| crystal | space group | system | functional | result |
|---|---|---|---|---|
| hexagonal UPt₃(101̄0) | - | 9.8-Å-thick slab | optB86b-vdW+SOC | density of states within about 0.2 eV of the Fermi level 1.702 states/eV per atom; largest spin moment on one atom 1.089 μB; largest orbital moment on one atom, in size 1.702 μB |
| Hf2CN | I41/amd | (101) surface, 8.1 Å film | rev-vdW-DF2 | density of states within about 0.2 eV of the Fermi level 0.199 states/eV per atom |
| BaYIn₂ | P4/mmm | - | DFT (PBEsol) | density of states within about 0.2 eV of the Fermi level 0.693 states/eV per atom; mean Fermi velocity 4.210 10⁵ m/s; shear modulus (Hill average) 19.40 GPa; Young's modulus (Hill average) 50.30 GPa; elastic constant C11 48.49 GPa; elastic constant C12 39.52 GPa |
| Ba4AsP | P4/mmm | (101) surface, 17.6 Å film | r2SCAN meta-GGA | density of states within about 0.2 eV of the Fermi level 0.593 states/eV per atom |